Relaxed structures from a DFT study of Sb on Al's site at the Sb core of the 30° Shockley partial in AlSb (F-43m)

They can include metastable forms and reference structures, such as a clean host or a free molecule. Learned potentials proposed many of the starting structures, and made any amorphous part.

The defect in the dipole's cell (Al287Sb289), relaxed in r2SCAN:
576
Lattice="23.3494 -21.4254 1.0394 22.1577 21.4254 -0.9375 0 0 17.4789" pbc="T T T"
Sb 13.618 10.251 -0.403
Al 16.16 11.132 -0.263
Al 31.297 11.157 -0.323
Sb 18.742 6.691 -0.216
Sb 26.316 6.673 -0.178
Al 21.271 7.57 -0.177
Al 28.831 7.56 -0.235
Sb 21.239 10.244 -0.187
Sb 28.797 10.234 -0.236
Al 23.765 11.13 -0.18
Sb 16.186 13.813 -0.232
Al 18.725 14.698 -0.15
Al 26.286 14.696 -0.166
Al 26.391 4 -0.12
Sb 23.766 13.806 -0.135
Sb 18.791 17.374 -0.054
Sb 26.317 17.376 -0.072
Al 21.328 18.281 -0.022
Al 14.152 -3.159 0.24
Al 29.273 -3.118 0.25
Sb 31.915 -7.565 0.42
Sb 11.728 -4.246 0.431
Sb 34.465 -3.911 0.416
Al 11.698 -6.87 0.47
Al 34.446 -6.615 0.523
Sb 9.141 -7.61 0.657
Al 6.68 -3.172 0.809
Al 37.025 -3.067 0.914
Sb 6.791 -0.462 0.985
Al 4.309 0.487 1.129
Sb 44.884 -0.463 1.186
Al 42.387 0.448 1.243
Sb 4.604 3.148 1.346
Sb 37.19 -0.407 1.374
Al 7.168 3.994 1.38
Sb 7.248 6.676 1.505
Sb 10.51 -0.654 1.556
Al 37.577 4.079 1.619
Sb 37.622 6.74 1.654
Al 9.8 7.539 1.693
Sb 12.457 3.05 1.821
Sb 35.071 3.259 1.811
Al 32.589 7.625 1.806
Sb 32.573 10.286 1.832
Al 12.348 11.169 1.758
Al 14.976 4.004 1.941
Sb 14.918 6.681 1.861
Sb 30.098 6.682 1.94
Sb 17.434 10.247 1.935
Al 30.162 4.006 2.005
Sb 22.536 6.677 2.016
Al 17.455 7.57 1.956
Al 25.057 7.565 2.008
Sb 25.025 10.24 2.001
Al 19.968 11.13 1.995
Al 27.544 11.132 1.957
Sb 19.98 13.807 2.038
Sb 27.541 13.809 2.001
Sb 32.741 -0.454 2.119
Al 12.848 0.402 2.135
Sb 20.085 3.118 2.059
Sb 27.657 3.109 2.068
Al 22.607 4.003 2.076
Al 22.507 14.698 2.059
Al 25.078 18.279 2.141
Sb 25.309 -0.459 2.211
Al 20.246 0.449 2.227
Al 27.818 0.436 2.177
Sb 22.555 17.375 2.158
Sb 17.739 -0.445 2.261
Sb 20.396 -18.297 2.402
Al 22.914 -17.39 2.369
Sb 22.991 -14.714 2.445
Al 22.994 -6.687 2.44
Sb 22.935 -4.014 2.361
Al 17.88 -3.119 2.376
Al 25.456 -3.129 2.373
Al 17.973 -13.805 2.505
Al 25.517 -13.819 2.456
Sb 17.98 -11.134 2.524
Sb 25.548 -11.143 2.481
Al 28.083 -10.265 2.532
Al 20.496 -10.247 2.478
Sb 20.475 -7.574 2.451
Sb 28.077 -7.587 2.497
Al 15.424 -6.696 2.525
Sb 15.376 -4.021 2.455
Sb 30.568 -4.014 2.476
Al 10.438 -3.178 2.504
Al 33.092 -3.078 2.531
Al 30.609 -6.691 2.579
Al 35.053 0.72 2.62
Sb 33.17 -11.188 2.688
Al 12.94 -10.281 2.666
Sb 12.926 -7.618 2.689
Sb 35.718 -7.559 2.74
Al 7.89 -6.702 2.861
Al 38.267 -6.703 2.982
Sb 7.932 -4.021 2.96
Sb 38.323 -4.024 3.074
Al 40.885 -3.145 3.178
Sb 3.055 -0.462 3.277
Al 0.564 0.459 3.316
Sb 41.144 -0.476 3.41
Sb 8.325 0.263 3.359
Al 38.648 0.397 3.51
Sb 8.461 3.157 3.611
Sb 38.799 3.098 3.752
Al 11.101 3.89 3.946
Sb 11.071 6.599 3.912
Al 36.369 7.612 3.857
Al 33.869 4.181 4.006
Sb 33.831 6.821 3.996
Al 13.611 7.545 4.022
Sb 13.611 10.242 3.969
Al 31.315 11.148 4.036
Al 28.838 7.573 4.129
Sb 28.804 10.246 4.13
Al 16.152 11.133 4.109
Sb 16.172 13.817 4.143
Sb 16.261 3.113 4.165
Sb 31.428 3.107 4.176
Al 18.797 4 4.226
Al 26.393 4 4.246
Sb 18.728 6.675 4.155
Sb 26.325 6.675 4.189
Al 21.259 7.559 4.193
Sb 21.233 10.234 4.181
Al 23.758 11.123 4.189
Sb 23.761 13.799 4.233
Al 18.713 14.697 4.225
Al 26.281 14.69 4.203
Al 31.523 0.411 4.328
Sb 23.882 3.11 4.269
Sb 18.766 17.374 4.329
Sb 26.315 17.366 4.299
Sb 21.544 -0.453 4.398
Sb 29.025 -0.462 4.406
Al 16.394 0.447 4.406
Al 24.047 0.439 4.386
Al 21.3 18.282 4.357
Al 21.665 -3.124 4.534
Sb 13.859 -0.47 4.491
Sb 24.153 -18.289 4.552
Al 19.141 -17.4 4.602
Al 26.684 -17.371 4.572
Sb 26.776 -14.7 4.647
Al 21.731 -13.822 4.637
Sb 24.263 -7.581 4.634
Al 19.213 -6.689 4.636
Sb 19.154 -4.017 4.557
Sb 26.736 -4.026 4.58
Al 14.101 -3.136 4.635
Al 29.26 -3.124 4.626
Sb 19.214 -14.721 4.672
Al 29.322 -13.835 4.718
Sb 29.363 -11.151 4.731
Sb 21.753 -11.145 4.66
Al 16.723 -10.252 4.718
Al 24.277 -10.255 4.662
Sb 16.702 -7.582 4.694
Al 26.792 -6.7 4.666
Sb 14.218 -11.158 4.816
Al 31.903 -10.259 4.847
Sb 31.919 -7.563 4.788
Al 11.626 -6.662 4.845
Sb 11.58 -3.957 4.812
Sb 34.483 -3.91 4.78
Al 34.453 -6.616 4.889
Sb 9.139 -7.607 5.015
Al 6.663 -3.143 5.199
Al 35.112 0.719 5.235
Al 37.064 -3.101 5.263
Al 4.199 0.5 5.511
Sb 6.62 -0.486 5.596
Sb 44.806 -0.46 5.587
Sb 37.423 -0.475 5.721
Al 42.309 0.448 5.651
Sb 4.583 3.15 5.72
Al 7.15 3.997 5.819
Sb 7.238 6.68 5.873
Al 37.604 4.079 5.955
Sb 37.632 6.739 6.018
Sb 35.115 3.235 6.134
Al 9.794 7.536 6.064
Al 12.344 11.169 6.129
Sb 12.4 3.043 6.22
Sb 14.9 6.66 6.237
Al 32.583 7.633 6.207
Sb 32.57 10.292 6.212
Al 14.951 3.977 6.32
Al 30.152 4.01 6.341
Sb 30.093 6.686 6.308
Al 17.441 7.555 6.325
Sb 17.427 10.234 6.302
Al 27.534 11.111 6.328
Sb 20.089 3.114 6.425
Sb 27.65 3.109 6.436
Al 22.61 3.999 6.444
Sb 22.534 6.671 6.383
Al 25.055 7.555 6.374
Sb 25.016 10.228 6.369
Al 19.963 11.12 6.363
Sb 19.977 13.796 6.404
Sb 27.519 13.781 6.373
Al 22.503 14.692 6.426
Sb 32.961 -0.394 6.472
Sb 22.548 17.368 6.521
Al 25.065 18.282 6.502
Sb 17.759 -0.456 6.553
Sb 25.281 -0.464 6.598
Al 20.261 0.445 6.553
Al 27.778 0.435 6.576
Al 22.896 -17.386 6.746
Sb 22.932 -4.018 6.734
Al 17.884 -3.127 6.729
Al 25.452 -3.133 6.744
Al 12.644 0.413 6.748
Sb 20.375 -18.298 6.778
Sb 22.984 -14.711 6.817
Al 25.51 -13.812 6.834
Al 20.499 -10.248 6.849
Sb 20.475 -7.576 6.824
Al 22.994 -6.69 6.812
Sb 15.385 -4.04 6.8
Sb 30.593 -3.992 6.84
Al 17.98 -13.803 6.87
Sb 17.983 -11.134 6.894
Sb 25.549 -11.137 6.852
Al 28.085 -10.257 6.904
Sb 28.086 -7.577 6.865
Al 15.431 -6.712 6.88
Al 30.621 -6.675 6.946
Al 33.124 -3.043 6.888
Al 12.938 -10.283 6.994
Sb 12.925 -7.62 6.97
Sb 33.167 -11.191 7.056
Sb 35.711 -7.559 7.113
Al 10.373 -3.271 7.14
Al 7.874 -6.769 7.228
Sb 7.869 -4.111 7.332
Al 38.258 -6.699 7.365
Sb 38.301 -4.018 7.473
Al 40.86 -3.135 7.564
Sb 2.989 -0.46 7.66
Al 0.524 0.467 7.692
Al 7.949 0.486 7.695
Sb 10.339 -0.658 7.792
Sb 41.045 -0.458 7.836
Al 38.542 0.473 7.97
Sb 8.452 3.113 8.003
Sb 38.78 3.147 8.138
Al 36.366 7.611 8.218
Al 11.056 3.924 8.329
Al 33.868 4.058 8.349
Sb 11.066 6.622 8.289
Sb 13.612 10.247 8.338
Sb 33.855 6.729 8.353
Al 13.607 7.553 8.395
Al 31.299 11.138 8.411
Sb 16.282 3.111 8.53
Sb 31.393 3.134 8.533
Sb 18.735 6.682 8.523
Al 28.83 7.555 8.503
Sb 28.795 10.227 8.501
Al 16.156 11.128 8.477
Sb 16.181 13.809 8.509
Al 31.61 0.472 8.614
Sb 23.879 3.105 8.64
Al 18.808 4.01 8.59
Al 26.392 3.997 8.618
Sb 26.315 6.669 8.561
Al 21.265 7.563 8.561
Sb 21.233 10.237 8.551
Al 23.758 11.122 8.558
Sb 23.756 13.798 8.603
Al 18.719 14.694 8.591
Al 26.275 14.688 8.571
Sb 29.104 -0.453 8.739
Al 16.572 0.452 8.745
Sb 18.779 17.37 8.689
Sb 26.297 17.364 8.662
Al 21.312 18.279 8.726
Sb 14.113 -0.498 8.808
Sb 21.503 -0.455 8.768
Al 24.012 0.433 8.763
Sb 24.144 -18.284 8.924
Sb 19.144 -4.018 8.925
Sb 26.747 -4.018 8.946
Al 21.655 -3.125 8.903
Al 19.138 -17.393 8.983
Al 26.677 -17.371 8.95
Sb 19.212 -14.715 9.046
Sb 26.773 -14.699 9.021
Al 21.729 -13.82 9.012
Sb 21.757 -11.144 9.031
Al 24.28 -10.252 9.035
Sb 24.27 -7.578 9.003
Al 19.204 -6.692 9.004
Al 26.799 -6.694 9.034
Al 14.147 -3.178 8.998
Al 29.274 -3.119 8.988
Al 29.319 -13.834 9.094
Sb 29.361 -11.15 9.102
Al 16.714 -10.26 9.086
Sb 16.691 -7.588 9.063
Sb 14.198 -11.146 9.174
Al 31.901 -10.26 9.216
Sb 31.914 -7.564 9.159
Al 11.691 -6.87 9.21
Sb 11.713 -4.239 9.191
Sb 34.465 -3.911 9.156
Al 34.446 -6.615 9.263
Sb 9.142 -7.633 9.386
Al 6.645 -3.159 9.537
Al 37.024 -3.066 9.656
Sb 6.674 -0.473 9.795
Al 4.228 0.489 9.848
Sb 44.832 -0.467 9.972
Al 42.35 0.451 10.007
Sb 37.193 -0.406 10.117
Sb 4.599 3.147 10.085
Al 7.17 4.015 10.177
Sb 7.238 6.693 10.254
Al 37.576 4.078 10.358
Sb 37.621 6.739 10.39
Al 9.792 7.549 10.442
Al 32.589 7.617 10.544
Al 12.347 11.172 10.499
Sb 12.448 3.072 10.556
Sb 35.07 3.26 10.551
Sb 14.917 6.681 10.601
Sb 32.573 10.276 10.57
Sb 10.437 -0.676 10.733
Al 14.979 4.004 10.68
Al 30.162 4.002 10.743
Sb 30.097 6.678 10.679
Al 17.455 7.569 10.695
Al 25.054 7.558 10.746
Sb 17.434 10.246 10.674
Sb 25.018 10.231 10.739
Al 19.968 11.129 10.734
Al 27.536 11.114 10.695
Sb 27.526 13.786 10.735
Sb 20.088 3.115 10.795
Sb 27.657 3.107 10.806
Al 22.609 4 10.813
Sb 22.534 6.673 10.753
Sb 19.98 13.806 10.777
Al 22.508 14.697 10.799
Sb 25.312 -0.461 10.944
Sb 32.741 -0.453 10.859
Al 12.832 0.439 10.929
Al 27.82 0.434 10.913
Sb 22.558 17.374 10.897
Al 25.08 18.283 10.876
Sb 17.762 -0.456 10.974
Al 20.262 0.447 10.951
Sb 20.383 -18.295 11.149
Al 22.9 -17.383 11.121
Sb 22.937 -4.016 11.097
Al 17.893 -3.128 11.109
Al 25.458 -3.131 11.11
Sb 22.985 -14.709 11.192
Al 17.973 -13.807 11.244
Al 25.511 -13.815 11.21
Sb 25.546 -11.14 11.227
Al 20.496 -10.249 11.217
Sb 20.477 -7.577 11.188
Sb 28.075 -7.584 11.238
Al 22.996 -6.689 11.178
Sb 15.396 -4.045 11.19
Sb 30.567 -4.013 11.216
Sb 17.981 -11.138 11.262
Al 28.08 -10.261 11.276
Al 15.435 -6.718 11.259
Al 30.608 -6.69 11.319
Al 10.406 -3.301 11.311
Al 33.091 -3.077 11.271
Sb 33.168 -11.18 11.429
Al 12.946 -10.31 11.392
Sb 12.942 -7.653 11.404
Al 35.053 0.721 11.363
Sb 35.717 -7.556 11.48
Al 7.881 -6.761 11.588
Al 38.266 -6.702 11.724
Sb 7.894 -4.098 11.663
Sb 38.321 -4.023 11.817
Al 8.174 0.44 11.824
Al 40.882 -3.145 11.925
Sb 3.056 -0.46 12.032
Al 0.567 0.462 12.076
Sb 41.13 -0.476 12.176
Al 38.638 0.399 12.265
Sb 8.512 3.076 12.332
Sb 38.794 3.101 12.497
Al 36.369 7.606 12.596
Al 11.093 3.915 12.679
Al 33.867 4.181 12.747
Sb 11.083 6.618 12.651
Sb 33.829 6.821 12.738
Sb 13.618 10.251 12.708
Al 13.618 7.556 12.763
Al 16.158 11.139 12.849
Al 31.314 11.135 12.777
Sb 16.276 3.115 12.9
Sb 31.427 3.107 12.916
Sb 18.735 6.68 12.893
Sb 26.324 6.673 12.928
Al 21.265 7.564 12.932
Al 28.837 7.568 12.869
Sb 21.238 10.239 12.92
Sb 28.801 10.239 12.87
Al 23.763 11.127 12.928
Sb 16.178 13.822 12.883
Al 26.293 14.696 12.939
Sb 23.883 3.109 13.008
Al 18.807 4.006 12.962
Al 26.393 3.999 12.985
Sb 23.772 13.805 12.97
Al 18.719 14.701 12.966
Sb 26.344 17.376 13.025
Sb 21.555 -0.453 13.128
Sb 29.021 -0.462 13.146
Al 16.469 0.449 13.126
Al 24.055 0.439 13.12
Al 31.52 0.41 13.068
Sb 18.776 17.377 13.071
Al 21.313 18.282 13.098
Sb 13.964 -0.486 13.188
Sb 24.158 -18.286 13.294
Al 19.135 -17.397 13.349
Al 26.696 -17.382 13.317
Sb 19.163 -4.021 13.295
Sb 26.734 -4.025 13.321
Al 21.671 -3.124 13.272
Sb 19.21 -14.718 13.417
Sb 26.779 -14.707 13.394
Al 21.727 -13.819 13.384
Sb 21.75 -11.143 13.404
Al 24.274 -10.252 13.406
Sb 16.707 -7.591 13.435
Sb 24.261 -7.578 13.376
Al 19.217 -6.693 13.374
Al 26.79 -6.698 13.408
Al 14.126 -3.158 13.363
Al 29.259 -3.124 13.366
Al 29.321 -13.827 13.469
Sb 29.362 -11.145 13.475
Al 16.725 -10.259 13.457
Sb 31.918 -7.56 13.529
Sb 11.634 -4.07 13.537
Sb 34.482 -3.909 13.521
Sb 14.22 -11.166 13.553
Al 31.903 -10.254 13.59
Al 11.653 -6.748 13.571
Al 34.452 -6.614 13.63
Sb 9.141 -7.624 13.754
Al 6.71 -3.156 13.894
Al 37.062 -3.1 14.005
Al 35.105 0.721 13.978
Sb 6.95 -0.474 14.052
Al 4.434 0.46 14.158
Sb 44.83 -0.462 14.348
Al 42.326 0.448 14.406
Sb 4.644 3.131 14.441
Sb 37.412 -0.475 14.47
Al 7.211 3.987 14.516
Sb 7.258 6.673 14.608
Al 37.601 4.083 14.7
Sb 37.628 6.744 14.764
Al 9.804 7.544 14.803
Sb 12.434 3.063 14.937
Sb 35.112 3.238 14.877
Al 12.348 11.174 14.868
Sb 14.916 6.675 14.973
Sb 30.091 6.686 15.05
Al 32.581 7.635 14.951
Sb 17.437 10.245 15.041
Sb 32.568 10.294 14.96
Al 14.973 3.994 15.055
Al 30.151 4.01 15.082
Sb 22.538 6.676 15.122
Al 17.454 7.567 15.064
Al 25.058 7.559 15.113
Sb 25.019 10.231 15.109
Al 19.972 11.129 15.103
Al 27.537 11.113 15.067
Sb 19.99 13.806 15.143
Sb 27.524 13.784 15.112
Sb 32.955 -0.393 15.213
Sb 20.095 3.119 15.164
Sb 27.648 3.109 15.177
Al 22.614 4.003 15.183
Al 22.519 14.701 15.164
Al 25.107 18.288 15.233
Sb 17.803 -0.455 15.285
Sb 25.276 -0.462 15.341
Al 27.775 0.436 15.317
Al 20.293 0.45 15.289
Sb 22.58 17.378 15.258
Al 12.78 0.436 15.389
Sb 20.381 -18.296 15.519
Al 22.903 -17.389 15.487
Sb 15.401 -4.045 15.537
Sb 22.93 -4.014 15.477
Al 17.897 -3.126 15.466
Al 25.45 -3.131 15.486
Sb 22.986 -14.713 15.56
Al 17.976 -13.8 15.614
Al 25.513 -13.815 15.575
Sb 17.98 -11.131 15.64
Sb 25.549 -11.138 15.594
Al 28.084 -10.254 15.647
Al 20.495 -10.245 15.592
Sb 20.472 -7.573 15.568
Sb 28.085 -7.574 15.608
Al 15.437 -6.716 15.619
Al 22.991 -6.687 15.554
Sb 30.591 -3.991 15.581
Al 33.122 -3.042 15.629
Al 12.944 -10.302 15.739
Sb 12.94 -7.646 15.719
Al 30.62 -6.674 15.687
Sb 33.173 -11.184 15.796
Al 10.413 -3.356 15.806
Sb 35.714 -7.554 15.852
Al 7.878 -6.767 15.966
Al 38.261 -6.697 16.104
Sb 7.883 -4.106 16.058
Sb 38.305 -4.016 16.212
Sb 10.505 -0.73 16.168
Al 40.865 -3.135 16.302
Sb 3.171 -0.455 16.342
Al 8.139 0.45 16.313
Al 0.654 0.454 16.402
Sb 41.046 -0.458 16.575
Al 38.543 0.475 16.711
Sb 8.507 3.088 16.715
Sb 38.782 3.148 16.879
Sb 11.081 6.618 17.022
Al 36.364 7.617 16.967
Al 11.096 3.917 17.065
Al 33.866 4.06 17.09
Sb 33.854 6.732 17.096
Al 13.617 7.558 17.131
Sb 16.293 3.12 17.271
Sb 31.391 3.135 17.275
Al 18.814 4.019 17.33
Al 31.606 0.472 17.356
Sb 23.878 3.108 17.382
Sb 14.181 -0.478 17.505
Sb 29.1 -0.452 17.481
Sb 21.5 -0.45 17.522
Al 24.009 0.436 17.51
Al 16.623 0.463 17.473
Al 21.653 -3.121 17.647
Sb 24.176 -18.291 17.652
Al 19.14 -17.393 17.722
Al 26.71 -17.388 17.663
Sb 24.268 -7.576 17.744
Al 19.2 -6.685 17.749
Sb 19.14 -4.011 17.673
Sb 26.745 -4.016 17.688
Sb 19.212 -14.715 17.787
Sb 26.788 -14.713 17.752
Al 21.729 -13.819 17.751
Al 29.332 -13.842 17.821
Sb 29.365 -11.156 17.839
Sb 21.756 -11.143 17.772
Al 16.711 -10.252 17.831
Al 24.278 -10.25 17.773
Sb 16.686 -7.58 17.813
Al 26.797 -6.692 17.775
Sb 14.195 -11.139 17.93
Al 31.904 -10.26 17.955
